1. PbSn (R-3m): LDA (remark: doubtful) energy relative to the F222 structure -19.03 meV/atom
2. ordered Sn0.5Ge0.5 (P6_3mc): SevenNet-l3i5 (machine-learned potential) energy relative to the F222 structure -147.7 meV/atom